* otherwise H-terminated Si(110), band of the symmetric Si-H stretch of SiH2 bonded to Cl and Si (one mode per cell) at the reacting site after the step SiH2Cl2(g) → SiH2Cl* + Cl* (at two bonded surface atoms (bare Si and bare Si)), supercell cross-section 1.3 nm²: rev-vdW-DF2 (remark: the product may have lower forms) mean length of the stretching bonds 1.492 Å
* α-cristobalite SiO2(101) with 4.9 single silanols per nm², band of the Si-O stretch of OH bonded to Si (the lower in wavenumber of 2 such; one mode per cell) at the reacting site after the step O-SiH2I* + H2O → O-SiH2(OH)* + HI (earlier: SiH2I2 binds at O-H and loses I as HI), 1.6 nm² cell: rev-vdW-DF2 (remark: the product may have lower forms) mean length of the stretching bonds 1.661 Å